DFT results

According to HSE06 hybrid DFT, Cs2Be2BrCl5 (Cm) (remark: doubtful: it includes the strain energy of another functional's geometry) has an excess enthalpy over a mechanical mixture of C2/m CsBeCl3 and C2/m CsBeBr3 of 4.786 meV/atom.